Computed values

Within LAK on r²SCAN geometries, Bi-substituted diamond (Fd-3m, Bi/(Bi+C) = 1.56%, Bi content 2.8×10²¹ cm⁻³) (periodic array of neutral dopants, at the undoped r2SCAN lattice, no spin-orbit coupling) (remark: not checked against measurements; its carriers are neither clearly free nor bound) is found to have a shift of the lowest VBM sublevel (doped − undoped) of -1.290 eV, a spectral weight in the lowest-energy level arising from valence band edge splitting of 21 %, an energy of the second-lowest VBM-derived level in the doped crystal relative to the undoped VBM of 0.359 eV and a share of the valence-band-edge spectral weight in the second-lowest split level of 73 %.

Within LAK on r²SCAN geometries, GaAlAs2:Cd (P-4m2, 12.5% of Al sites, [Cd] = 1.4×10²¹ cm⁻³) (ordered alloy, periodic array of neutral dopants, at the undoped r2SCAN lattice, no spin-orbit coupling) (remark: not checked against measurements) is found to have a shift of the lowest VBM sublevel (doped − undoped) of -0.693 eV, a spectral weight in the lowest-energy level arising from valence band edge splitting of 11 %, an energy of the second-lowest VBM-derived level in the doped crystal relative to the undoped VBM of 0.215 eV and a share of the valence-band-edge spectral weight in the second-lowest split level of 85 %.

Within r²SCAN on r²SCAN+rVV10 geometries, 2H-MoSe2 (space group P63/mmc) with Ru replacing 4.17% of the Mo atoms (6.7×10²⁰ cm⁻³) (bulk layered crystal, periodic array of neutral dopants, at the undoped r2SCAN+rVV10 lattice, site symmetry mm2, no spin-orbit coupling) (remark: not checked against measurements; another form is close in energy, and other methods may prefer it) is found to have a shift of the lowest VBM sublevel (doped − undoped) of -0.080 eV, a spectral weight in the lowest-energy level arising from valence band edge splitting of 85 %, an energy of the second-lowest VBM-derived level in the doped crystal relative to the undoped VBM of 0.256 eV and a share of the valence-band-edge spectral weight in the second-lowest split level of 11 %.

Within LAK on r²SCAN geometries, Si3Ge:Pb (P-4m2, 4.17% of Si sites, [Pb] = 1.5×10²¹ cm⁻³) (ordered alloy, periodic array of neutral dopants, site beside 2 Si and 2 Ge, at the undoped r2SCAN lattice, site symmetry mm2, no spin-orbit coupling) (remark: not checked against measurements; another form is close in energy, and other methods may prefer it) is found to have a shift of the lowest VBM sublevel (doped − undoped) of 0.108 eV, a spectral weight in the lowest-energy level arising from valence band edge splitting of 46 %, an energy of the second-lowest VBM-derived level in the doped crystal relative to the undoped VBM of 0.162 eV and a share of the valence-band-edge spectral weight in the second-lowest split level of 45 %.

Within TASK on r²SCAN geometries, Zn2SnO4 (P4122) with Si on 12.5% of the Sn sites (1.5×10²¹ cm⁻³) (periodic array of neutral dopants, at the undoped r2SCAN lattice, no spin-orbit coupling) (remark: not checked against measurements) is found to have a shift of the lowest VBM sublevel (doped − undoped) of -0.004 eV, a spectral weight in the lowest-energy level arising from valence band edge splitting of 73 %, an energy of the second-lowest VBM-derived level in the doped crystal relative to the undoped VBM of 0.131 eV and a share of the valence-band-edge spectral weight in the second-lowest split level of 22 %.

BAs (F-43m) with Mg replacing 1.56% of the B atoms (5.7×10²⁰ cm⁻³) (periodic array of neutral dopants, at the undoped r2SCAN lattice, no spin-orbit coupling) was studied in TASK on r²SCAN geometries (remark: not checked against measurements), where its shift of the lowest VBM sublevel (doped − undoped) equals -0.642 eV, its spectral weight in the lowest-energy level arising from valence band edge splitting equals 16 %, its energy of the second-lowest VBM-derived level in the doped crystal relative to the undoped VBM equals 0.170 eV and its share of the valence-band-edge spectral weight in the second-lowest split level equals 82 %.

Within r2SCAN, CdTe (F-43m) with As on 1.56% of the Te sites (2.3×10²⁰ cm⁻³) (periodic array of neutral dopants, at the undoped r2SCAN+rVV10 lattice, no spin-orbit coupling) (remark: not checked against measurements) is found to have a shift of the lowest VBM sublevel (doped − undoped) of -0.255 eV, a spectral weight in the lowest-energy level arising from valence band edge splitting of 8 %, an energy of the second-lowest VBM-derived level in the doped crystal relative to the undoped VBM of 0.053 eV and a share of the valence-band-edge spectral weight in the second-lowest split level of 91 %.

the 2H polytype of MoS2 (P63/mmc) with zirconium replacing 12.5% of the molybdenum (2.3×10²¹ dopant atoms per cm³) (bulk layered crystal, periodic array of neutral dopants, at the undoped r2SCAN+rVV10 lattice, no spin-orbit coupling) was studied in LAK on r²SCAN+rVV10 geometries (remark: not checked against measurements), where its shift of the lowest VBM sublevel (doped − undoped) equals -0.668 eV, its spectral weight in the lowest-energy level arising from valence band edge splitting equals 15 %, its energy of the second-lowest VBM-derived level in the doped crystal relative to the undoped VBM equals 0.337 eV and its share of the valence-band-edge spectral weight in the second-lowest split level equals 81 %.

orthorhombic MgZnO2 (Pmc2₁) doped with Sb at 3.12% of the Zn sites, i.e. 6.6×10²⁰ Sb per cm³ (ordered alloy, periodic array of neutral dopants, at the undoped r2SCAN lattice, site symmetry m, no spin-orbit coupling) was studied in LAK on r²SCAN geometries (remark: not checked against measurements; another form is close in energy, and other methods may prefer it), where its shift of the lowest VBM sublevel (doped − undoped) equals -0.076 eV, its spectral weight in the lowest-energy level arising from valence band edge splitting equals 34 %, its energy of the second-lowest VBM-derived level in the doped crystal relative to the undoped VBM equals 0.031 eV and its share of the valence-band-edge spectral weight in the second-lowest split level equals 57 %.

Within LAK on r²SCAN+rVV10 geometries, 2H-MoS2 (space group P63/mmc) with Sn replacing 4.17% of the Mo atoms (7.7×10²⁰ cm⁻³) (bulk layered crystal, periodic array of neutral dopants, at the undoped r2SCAN+rVV10 lattice, site symmetry mm2, no spin-orbit coupling) (remark: not checked against measurements; another form is close in energy, and other methods may prefer it; the valence band edge is ill-defined) is found to have a shift of the lowest minority-spin VBM-derived level upon doping of -0.419 eV, a share of the valence-band-edge spectral weight in its lowest-energy split component (minority spin) of 17 %, a ΔE on doping, 2nd-lowest split VBM level (minority spin) of -0.147 eV, a spectral weight of the second-lowest minority-spin level derived from the valence-band edge of 28 %, a third-lowest split VBM level, shift on doping, minority spin of 0.121 eV and a relative spectral weight of the third-lowest level of the split VB edge, minority spin of 44 %.